Simulation summary

CoTaGe (Pnma), n-type conduction / r2SCAN with spin–orbit coupling (remark: The undoped crystal's own electrons and holes change the coefficient by 10 μV/K or more up to 10²¹ per cm³ at 300 K, up to 10²¹ at 600 K and up to 10²¹ at 900 K, and the second set's often at heavier doping and lower temperature too. Those values, of which some even have their sign reversed, hang on the overlap, and on giving electrons and holes the same relaxation time. HSE06 gives these bands no gap) / max. power factor/τ (T = 300 K) 3.2 ×10¹⁰ W/(m K² s) / max. power factor/τ (T = 600 K) 5.1 ×10¹⁰ W/(m K² s) / max. power factor/τ (T = 900 K) 4.6 ×10¹⁰ W/(m K² s)